Calculated properties

4H-SiC (space group P63mc), vanadium (V, which isn't a vacancy) on Si's site next to interstitial H, 4H polytype, charge -2, spin 1, on the quasi-cubic site of Si, about Cs symmetry, nucleus: Si with 4 C at 1.82 to 1.91 Å, 3.08 Å from the atom with the most spin, mean of 2 alike / HSE06 (remark: the isotropic part lacks core polarization) / smallest-magnitude principal value of the ²⁹Si hyperfine tensor -13.5 MHz / ²⁹Si A-tensor principal component of second-largest magnitude -13.7 MHz / silicon-29 hyperfine interaction along the principal axis of strongest coupling -16.1 MHz
diamond cubic Si (space group Fd-3m), Se on Si's site next to interstitial F, charge 0, spin 1/2, about Cs symmetry, nucleus: Si with 3 Si at 2.34 Å and 1 Se at 2.41 Å, 4.15 Å from the atom with the most spin / HSE06 (remark: probably depends on the cell's size; sensitive to the k-mesh; the isotropic part lacks core polarization) / smallest-magnitude principal value of the ²⁹Si hyperfine tensor 1.74 MHz / ²⁹Si A-tensor principal component of second-largest magnitude 1.85 MHz / silicon-29 hyperfine interaction along the principal axis of strongest coupling -17.5 MHz